First-principles data

MoGeO4 (space group Cmmm), (010) facet, 10.1 Å thick film | r²SCAN (remark: not the ground state) | net magnetization 0.3 μB/atom